* tetragonal CaPd2SiP (space group I4mm, tetragonal): LDA (remark: doubtful: it includes the strain energy of another functional's geometry) formation enthalpy -0.93 eV atom⁻¹
* CaZnIn4, (110) film, about 13 Å thick (on the ordered crystal's own axes): HSE06 work function φ 3.63 eV
* monoclinic Au7Ag5 (space group C2/m, monoclinic), (010)-oriented surface, 4.3 Å thick film: BEEF-vdW work function φ 5.13 eV
* orthorhombic Cu2SiSeTe2 (space group Cmc21, orthorhombic), (010)-oriented surface, 10.5 Å thick film: HSEsol E_vac − E_CBM 4.80 eV
* trigonal MgInVCl6 (space group P312, trigonal), (11-20)-oriented surface, 12.6 Å thick film: r²SCAN average distance from each atom to its closest neighbor 2.417 Å, film thickness (nucleus to nucleus) 12.60 Å, separation of the closest pair of atoms 2.227 Å
* tetragonal ordered Rb0.5Li0.5Br (space group P4/nmm, tetragonal), selenium-for-bromine substitution (SeBr) (6-fold site), on 1 of 16 sublattice sites: SevenNet-l3i5 (machine-learned potential) (remark: doubtful: the cell's symmetry or starting geometry may have kept it from a lower structure) energy of substitution 2.38 eV
* orthorhombic Rb2CdO2 (space group Pbcn, orthorhombic), (001)-oriented surface, 12.6 Å thick film: PBEsol+D3 (remark: doubtful: it includes the strain energy of another functional's geometry) surface energy 0.64 J/m^2
* monoclinic Ca2Pd2Ag (space group C2/m, monoclinic), copper-for-silver substitution (CuAg), on 1 of 6 sublattice sites: PET-OMat-S (machine-learned potential) energy of substitution 0.19 eV
* Co3Ag2Cu3 (space group P3m1): PBEsol average DOS within approximately ±0.4 eV of the Fermi level 0.712 states/eV per atom, near-E_F spin polarization -53.40 %, maximum local spin moment 1.639 μB
* PtCu6 (space group R-3m), (10-11) surface, 6.9 Å film: r2SCAN+D3(BJ) work function φ 4.36 eV
* Hf2ZrTiSe8 (space group C2/m): rVV10 (remark: without LO-TO splitting) maximum zone-center phonon frequency (no LO-TO splitting) 238 cm⁻¹
* trigonal niobium monosulfide (space group P-3m1, trigonal), cadmium-for-niobium substitution (CdNb), on 1 of 18 sublattice sites: PBEsol average DOS within approximately ±0.4 eV of the Fermi level 0.571 states/eV per atom
* monoclinic titanium trisulfide (space group P21/m, monoclinic), lanthanum-for-titanium substitution (LaTi), on 1 of 8 sublattice sites: HSE06+D3(BJ) energy of substitution 0.12 eV
* orthorhombic LaO2 (space group Immm, orthorhombic), (100)-oriented surface, 11.1 Å thick film: r²SCAN calculated E_gap 1.78 eV
* orthorhombic WMo3S4Te4 (space group Pmm2, orthorhombic), neutral molybdenum-on-tellurium antisite (MoTe) (next to 3 Mo), 24 atoms per supercell, pure elements as reference: r2SCAN+rVV10 E_f 4.43 eV
* tetragonal barium peroxide, (100)-oriented surface, 20.8 Å thick film: TASK valence band maximum below the vacuum level 3.11 eV
* monoclinic InAl4As2Sb3 (space group Cm, monoclinic): SevenNet-0+D3(BJ) (machine-learned potential) (remark: without LO-TO splitting) maximum zone-center phonon frequency (no LO-TO splitting) 320 cm⁻¹
* monoclinic Sn3Se4 (space group C2/m, monoclinic), (001)-oriented surface, 6.2 Å thick film: HISS valence band maximum below the vacuum level 5.72 eV
* tetragonal Ba4SbSe2Br (space group I4/mmm, tetragonal), phosphorus-for-selenium substitution (PSe), on 1 of 8 sublattice sites: HSE06 calculated widest DOS gap near the Fermi level E_F 1.230 eV, calculated energy gap between occupied and unoccupied states 0.000 eV
* rhombohedral Ba3NiO4 (space group R-3c, rhombohedral), cadmium-for-nickel substitution (CdNi), on 1 of 4 sublattice sites: PBEsol net spin magnetisation per cell 6 μB, maximum local spin moment 1.235 μB
* orthorhombic CsCaHClF (space group Pmmm, orthorhombic): HSE06 average volume per atom 24.4 Å³ per atom
* tetragonal Zr3Se2 (space group I4/mmm, tetragonal), (100)-oriented surface, 3.7 Å thick film: PBEsol work function φ 3.46 eV
* LiSc2NbO6 (space group R3), neutral Nb vacancy, 40-atom cell: WC net spin magnetisation per cell 5 μB, maximum local spin moment 0.733 μB
* triclinic copper(II) selenate (space group P-1, triclinic), fluorine-for-oxygen substitution (FO) (site 2 of 4), on 1 of 24 sublattice sites: r²SCAN length of lattice vector a 4.845 Å, b 5.192 Å, lattice parameter c 7.397 Å, relative change in volume per atom 1.606 %
* hexagonal Ti2RhPdGa2 (space group P-6m2, hexagonal): PBEsol average DOS within approximately ±0.4 eV of the Fermi level 0.577 states/eV per atom
* half-Heusler TiNiSb: HSE06 (remark: doubtful: it includes the strain energy of another functional's geometry) formation enthalpy -0.59 eV atom⁻¹
* Au3Cu2Zn3 (space group P-62m), Ga substituting for Au, 1 in 9: rev-vdW-DF2 (remark: doubtful: it includes the strain energy of another functional's geometry) energy of substitution 0.31 eV
* hexagonal BaIr (space group P63/mmc, hexagonal), (11-20)-oriented surface, 7.9 Å thick film: r²SCAN surface energy 0.88 J/m^2
* Sr2AgAu5Ga8 (space group I4mm): MACE-MPA-0 (machine-learned potential) G_VRH 15.15 GPa, polycrystalline Young's modulus (Hill) 42.04 GPa, maximum zone-centre vibrational frequency of the computational cell 164.6 cm⁻¹, mixing energy relative to SrAg3Ga4 and SrAu3Ga4 in the P4/mmm structure -1.236 meV/atom, VRH Poisson's ratio 0.387, longitudinal sound velocity v_l (polycrystalline) 3.058 km s⁻¹
* CrVO4-type InPO4 (space group Cmcm): DD-PBE0 calculated widest DOS gap near the Fermi level E_F 6.053 eV, calculated energy gap between occupied and unoccupied states 6.053 eV [lab value: band gap 4.5 eV (orthorhombic)]
* Ti2Pt, (100) surface slab, around 8 angstroms thick, outermost platinum swapped out for silver: PBEsol average distance from each atom to its closest neighbor 2.694 Å, vertical height h between the lowest and highest atoms 6.588 Å, separation between a replacement atom and the closest atom in the rest of the thin film 2.795 Å
* monoclinic AgNCO (space group P21/m, monoclinic), beryllium-for-nitrogen substitution (BeN), on 1 of 12 sublattice sites: r2SCAN+D3(BJ) calculated widest DOS gap near the Fermi level E_F 0.927 eV, calculated energy gap between occupied and unoccupied states 0.701 eV